Calculated properties

Formula, Symmetry, Functional, Remark, Top optical phonon [cm-1]
V10Mn, No. 12, DFT-PBEsol, without LO-TO splitting, 278
Ca4N2BrI, No. 166, PET-MAD-S 1.6 (machine-learned potential), without LO-TO splitting, 493
CaIr2GaSi, P4/nmm, PET-MAD-S 1.6 (machine-learned potential), without LO-TO splitting, 426
Ba3Mg2In7, No. 166, DFT-PBEsol, without LO-TO splitting, 249
MnNiF6, No. 148, DFT-PBEsol, without LO-TO splitting, 565
Pd6BBi2, No. 225, DFT-PBEsol, without LO-TO splitting, 517
Pt4Ni3Sn, No. 139, SevenNet-0 (machine-learned potential), without LO-TO splitting, 186
MgZr4Zn, No. 123, SevenNet-l3i5 (machine-learned potential), without LO-TO splitting, 215
Ti4GaSn, P-6m2, PET-OMAD-S (machine-learned potential), without LO-TO splitting, 305
BaCaZnIn, No. 216, PET-OMat-S (machine-learned potential), without LO-TO splitting, 123
Ba3Zn2Ge4, No. 12, PET-OMat-S (machine-learned potential), without LO-TO splitting, 210
Zr2VFe3, No. 194, DFT-PBEsol, without LO-TO splitting, 306